First-principles data

LDA run on wurtzite AlN (P63mc), (11-20) surface, 9.3 Å film finished: E_vac − E_CBM = 2.98 eV [observed: AlN (wurtzite, P63mc): electron affinity 1.9 eV (298 K)]